F interstitial in an amorphous In-Zn mixed oxide (In:Zn = 2:1 by moles of metal) (site of a threefold-coordinated fluoride anion at charge -1, F–In distances of 2.13, 2.23 and 2.44 Å, Fermi energy at the conduction band edge, with respect to ½F2) was studied in HSE06 (remark: a learned potential made the glass; not checked against measurements; one site in one model), where its formation energy (charge -1) equals -2.90 eV.
Within r²SCAN, oxygen vacancy (V_O) close to the interface between amorphous HfO2 and amorphous InGa3Zn2O8 (0.7 Å from interface 2 in a-InGa3Zn2O8, coordinated by 1 Ga, 1 Hf and 1 Zn, EF at the a-InGa3Zn2O8 VBM, chemical potential referenced to O2 molecules) (remark: one site in one model; not converged with the cell's size; a lower structure may be missing; not checked against measurements) is found to have a formation energy (charge +2) of 0.21 eV.
COH adsorbate on the silicon-terminated (111) face of TiSi2 in the C54 structure was studied in r²SCAN+rVV10//rev-vdW-DF2 (remark: the same calculation in rev-vdW-DF2 missed its lab check), where its formation energy (against CH4(g), H2O(g) and H2(g)) equals 2.52 eV.
cyclo[CH2CH2CHCHCH] adsorbed on Mo/N-terminated β-Mo2N(001) was studied in optB88-vdW//rev-vdW-DF2 (remark: the same calculation in rev-vdW-DF2 missed its lab check), where its formation energy (against CH4(g) and H2(g)) equals 3.27 eV.
substitutional N on the O site in amorphous In-Ga-O (In:Ga = 3:1) (O site, host d(O–In) = 2.15, 2.16, 2.17, 2.21 Å, EF = E_CBM, μ = ½E(N2) and ½E(O2)) was studied in HISS (remark: a learned potential made the glass; not checked against measurements, and a related check on crystals missed; one site in one model; includes a lasting rearrangement of the glass), where its formation energy (charge +1) equals 6.85 eV.
Within r²SCAN+rVV10//rev-vdW-DF2, BH adsorbed on F-precovered Mo(110) with 10.7 F atoms per nm² (A = 1.12 nm²) (remark: the same calculation in rev-vdW-DF2 missed its lab check on clean surfaces; the layer rearranges into a higher form than its reference, and a lower one may exist; the layer has a lower arrangement that the search missed) is found to have a formation energy (against BH3(g) and H2(g)) of -1.61 eV and a change in adsorption energy from the clean surface (positive if weaker) of 0.19 eV.
Within HISS, N occupying the oxygen site in a-InGaZnO4 (at an O site originally bonded to Ga at 1.88 Å, Zn at 2.06 Å, Ga at 2.15 Å, In at 2.18 Å, Fermi level at the conduction band minimum, against ½N2 and ½O2) (remark: a learned potential made the glass; not checked against measurements, and a related check on crystals missed; one site in one model; may include the glass's own relaxation) is found to have a formation energy (charge -1) of 3.34 eV.
Within RPBE//rev-vdW-DF2, CH3CHOH adsorbed on Ir(111) precovered with 11.6 F per nm² (1.03 nm² cell) (remark: the same calculation in rev-vdW-DF2 missed its lab check on clean surfaces) is found to have a formation energy (against CH4(g), H2O(g) and H2(g)) of 1.58 eV and a change in adsorption energy from the clean surface (positive if weaker) of -0.76 eV.
atomic O adsorbed on Si-terminated MnP-type RhSi(011) (axes b < a < c) was studied in optB88-vdW//rev-vdW-DF2 (remark: the same calculation in rev-vdW-DF2 missed its lab check), where its formation energy (against H2O(g) and H2(g)) equals 0.01 eV.
MoH adsorbed on Si-terminated Mo3Si(110) was studied in RPBE//rev-vdW-DF2 (remark: the same calculation in rev-vdW-DF2 missed its lab check), where its formation energy (against Mo(s) and H2(g)) equals 0.80 eV.
Al(C2H5)* on Al-terminated RuAl(100) was studied in rev-vdW-DF2 (remark: this method missed its lab check), where its formation energy (against Al(s), CH4(g) and H2(g)) equals 1.75 eV.
Within HSE06, one added water molecule (whole or as two hydroxyls) in amorphous In-Ga oxide (In:Ga = 1:5) (at a site beside a void where it rests at charge 0 as two hydroxyls, with O bonded to Ga at 1.88 Å, Ga at 1.90 Å, and O bonded to Ga at 1.96 Å, Ga at 2.10 Å, Fermi level at the conduction band minimum, against water vapour) (remark: a learned potential made the glass; not checked against measurements, and a related check on crystals missed; without dispersion; one site in one model) is found to have a formation energy (charge 0) of -0.92 eV.
Within HSE06 (relaxed in HSE06), substitutional N on the O site in amorphous In-Ga-O (In:Ga = 1:1) (O site with nearest neighbors before doping at 1.89, 1.92, 2.20 Å (Ga) and 2.16 Å (In), EC − EF = 0, energies referred to ½N2 and ½O2) (remark: a learned potential made the glass; not checked against measurements, and a related check on crystals missed; one site in one model; includes a lasting rearrangement of the glass) is found to have a formation energy (charge +1) of 5.78 eV.
O interstitial in an amorphous In-Zn mixed oxide (In:Zn = 1:1 by moles of metal) (site of a peroxide dumbbell at defect charge 0, one O lying 1.96 Å from Zn and 2.13 Å from In, its partner 1.92 Å from Zn and 2.35 Å from In, Fermi level at EC, half of one O2 molecule as reference) was studied in HSE06 (relaxed in HSE06) (remark: a learned potential made the glass; not checked against measurements, and a related check on crystals missed; one site in one model; a lower form of another sort isn't counted), where its formation energy (charge -1) equals 0.44 eV.
CF3CCHC(CF2)O* on Al-terminated θ-CuAl2(001) was studied in optB88-vdW//rev-vdW-DF2 (remark: the same calculation in rev-vdW-DF2 missed its lab check), where its formation energy (against H2O(g), CH4(g), HF(g) and H2(g)) equals 6.47 eV.
substitutional Cl on the O site in amorphous Ga-Zn-O (Ga:Zn = 1:5) (site mean, EF set to the CBM, μ values = ½E(Cl2) and ½E(O2)) was studied in DD-PBE0 (remark: a learned potential made the glass; not checked against measurements), where its formation energy (charge +1) equals 2.46 eV.
oxygen vacancy (V_O) close to the interface between amorphous HfO2 and amorphous InGaZnO4 (0.0 Å into the amorphous HfO2 from interface 1, at a site bonded to 2 Hf + 1 In + 1 Zn, Fermi level at the VBM of amorphous InGaZnO4, against O2 molecules) was studied in r²SCAN (remark: one site in one model; includes a wider rearrangement of the stack; not converged with the cell's size; a lower structure may be missing; not checked against measurements), where its formation energy (charge +2) equals -1.42 eV.
Within HSE06, interstitial H near the interface of HfO2/SiO2 on Si0.75Ge0.25(001) strained to Si (1.0 Å into the Si0.75Ge0.25 from interface 1, the upper (001) face of Si0.75Ge0.25 against SiO2, bonded to 2 Si at charge +1, bonded to 1 Si at charge -1, Fermi level at the VBM of Si0.75Ge0.25, against H2 molecules) (remark: one site in one model; probably a metastable form; its depth differs with its charge; not checked against measurements) is found to have a formation energy (charge -1) of 1.72 eV.
Within HISS, N_O in amorphous In-Ga-Zn-O (In:Ga:Zn = 1:3:2) (EF at CBM, vs. ½N2 and ½O2, original O-site coordination: 1 Ga (1.87 Å) + 2 In (2.07, 2.07 Å)) (remark: a learned potential made the glass; not checked against measurements, and a related check on crystals missed; a single hole may be bound too weakly; one site in one model) is found to have a formation energy (charge 0) of 4.69 eV.
a N2 molecule at an interstitial site in amorphous InGaZnO with an In:Ga:Zn ratio of 2:1:2 (adjacent to a void, where the charge 0 state is an N2 molecule with one N bound to In (2.59 Å) and one bound to no metal, Fermi energy at the conduction band edge, relative to gaseous N2) was studied in r²SCAN (remark: a learned potential made the glass; not checked against measurements; without dispersion; one site in one model), where its formation energy (charge 0) equals 0.66 eV.
interstitial fluorine in amorphous indium gallium zinc oxide (In:Ga:Zn = 2:3:1) (mean over sites, Fermi level at the conduction band minimum, against ½F2) was studied in HISS (remark: a learned potential made the glass; not checked against measurements), where its formation energy (charge -1) equals -3.79 eV.
Co/Si-terminated CoSi(100) with adsorbed CH2CC was studied in rev-vdW-DF2 (remark: this method missed its lab check), where its formation energy (against CH4(g) and H2(g)) equals 4.28 eV.
the CH3CHC/Pt(111) adsorption system was studied in optB88-vdW//rev-vdW-DF2 (remark: the same calculation in rev-vdW-DF2 missed its lab check), where its formation energy (against CH4(g) and H2(g)) equals 2.04 eV.
oxygen vacancy (V_O) close to the interface between amorphous Al2O3 and amorphous InGaZn4O7 (2.2 Å into a-InGaZn4O7 from interface 1, 4 Zn neighbors, EF = E_VBM(a-InGaZn4O7), O2 molecule reference) was studied in HSE06 (remark: one site in one model; not checked against measurements), where its formation energy (charge +1) equals 2.30 eV and its formation energy (charge 0) equals 3.94 eV.